orthorhombic WP2, +2% isotropic strain within the (100) plane by DFT (PBEsol) => lowest q = 0 optical phonon frequency ν_opt (minus sign if imaginary) 156.2 1/cm
orthorhombic BaPdAs2 (No. 63) by DFT (PBEsol) (remark: without LO-TO splitting) => highest optical phonon frequency at Γ 199 1/cm
orthorhombic ScRhCoCd (No. 44) by PBEsol+DMFT => computed energy band gap 0.00 eV
wurtzite CdS (P63mc), +1% uniaxial strain along [1-100] by SCAN0 => computed minimum direct energy gap 2.996 eV; vs experimental value: unstrained CdS (wurtzite, P63mc): band gap 2.53 eV (300 K)